According to r2SCAN+rVV10, monoclinic Sn8Ge23TcTe32 (1 1 0) (space group No. 8) has a γ_surf of 0.36 J/m^2. At the the study of a defect (r2SCAN, along one configuration coordinate) level, N on O's site in Cu2GaAlO4 (space group P-3m1) shows a room-temperature linewidth of the acceptor emission band of 0.24 eV. At the r2SCAN level, triclinic La2N3H3 (space group No. 2) shows a D_calc of 4.63 g/cm³, an energy relative to competing phases of -31 meV per atom and a cohesive energy (E_coh) of 4.64 eV atom⁻¹. At the HSE06 level, pyrochlore Tl2Pt2O7 shows a calculated VBM–CBM gap of 1.92 eV.